Calculated properties

RuO4 adsorbed on Ru(0001) bearing a monolayer H overlayer in fcc hollows, undissociated, 0.99 molecules/nm² by vdW-DF2 (remark: at best metastable, as a reacted form is lower in r2SCAN+rVV10) → shortest bond length between an O atom of the adsorbate and an Ru atom of the surface 2.28 Å